{"compound": "CdF2·2H2O", "space_group": "C2221", "method": "r²SCAN+rVV10", "bulk modulus [GPa]": 59}